CoTi2S4 (space group C2/m), (201) surface, ending in S over Ti, S and Co | DFT-r2SCAN | Co magnetic moment (topmost sites, within atomic spheres) 1.76 Bohr magnetons
RuAs (space group Pnma), (101) surface, ending in As over As and 2 Ru | DFT-r2SCAN | Ru magnetic moment (topmost sites, within atomic spheres) 0.19 Bohr magnetons
Mn2SnS4 (space group Cmmm), (010) surface, ending in half a plane of SnS2 over Mn2S2 | DFT-r2SCAN | Mn magnetic moment (topmost sites, within atomic spheres) 4.30 Bohr magnetons
Heusler Co2MnGe, (110) face, outermost layer Co2MnGe, subsurface Co2MnGe | DFT-r2SCAN | Co magnetic moment (topmost sites, within atomic spheres) 1.42 Bohr magnetons | Mn magnetic moment (topmost sites, within atomic spheres) 3.63 Bohr magnetons